Computed values

At the LDA level, RbAg₂YCl₆ (R3̄, no. 148) shows an effective mass of electrons of 0.43 m₀.

At the CAM-B3LYP level, Sr2CrNbO6 (C2/m) (+2% uniaxial strain along [010]) (remark: not the ground state) shows a highest spin moment of any atom of 2.568 μB, a ΔE vs. the undeformed cell of 4.138 meV per atom and an applied uniaxial stress (σ > 0 for tension) of 5.393 GPa.

At the HSE06 level, SrIr₂In₂ (I4/mmm, no. 139) (remark: without LO-TO splitting) shows a highest-frequency Γ mode without LO–TO splitting of 210 cm⁻¹.

According to r2SCAN, BaNiZnH₆ (P6̄m2, no. 187) has a calculated band gap of 0.0 eV.

According to rVV10, TaVCSe₂ (P3m1, no. 156) has a bulk modulus B of 69 GPa.

According to r2SCAN, ZrMoRu (I4mm, no. 107) has a ρ of 9.459 g/cm3, a mean nearest-neighbour (NN) spacing of 2.755 angstrom, a lattice parameter along the a axis of 3.220 angstrom, a length of lattice vector c of 9.761 angstrom and an average Mo-site bond length (13 nearest neighbors) of 2.950 angstrom.

At the r2SCAN level, ZnScAlSe3Te (P1) shows a frequency of the lowest Γ-point optical mode (negative values denote imaginary frequencies) of 63.86 cm⁻¹, an average electronic part of the relative permittivity of 6.287 and a zero-frequency electronic refractive index (directional average) of 2.507.

At the HSE06 level, RbCaBr3 (Pm-3m) (remark: without LO-TO splitting) shows a highest-frequency Γ mode without LO–TO splitting of 201 cm⁻¹.

At the PBEsol level, Mn (manganese) (R3̄m, no. 166) (+1% biaxial strain in the (0001) plane) (remark: without LO-TO splitting) shows a highest-frequency Γ mode without LO–TO splitting of 295 cm⁻¹.

At the SevenNet-0 (machine-learned potential) level, ZnCd2Al2Se6 (P1) shows a V/N of 27 Å³ per atom.

At the PBEsol level, Y2ZnPd3 (R-3m) shows a V/N of 18 Å³ per atom.

According to PBEsol, ScZr₂N₃ (P3̄m1, no. 164) has a c-axis resistivity–mean free path product of 13.27 10⁻¹⁶ Ω m², a Poisson's ratio (Hill) of 0.225, a polycrystalline longitudinal sound velocity of 8.568 km s⁻¹, a vt (polycrystal) of 5.104 km s⁻¹ and a ΘD (elastic) of 743.7 K.

According to optB88-vdW, BiSbIn₂O₆ (Pmn2₁, no. 31) (+2% uniaxial strain along [001], other dimensions held) has a calculated band gap of 1.8 eV.

At the PBEsol level, Mo₃Co (Cmmm, no. 65) shows a resistivity ρ at 300 K of 13 μΩ·cm.

At the optPBE-vdW level, ordered InAs₀.₇₅Sb₀.₂₅ (R3m, no. 160) shows a formation energy per atom of -0.2 eV per atom.

According to LDA, CsH₂N (Cm, no. 8) (+2% biaxial strain in the (100) plane) has a ΔE vs. the undeformed cell of 0.985 meV per atom and a mean in-plane stress σ∥ (positive = tensile) of 0.473 GPa.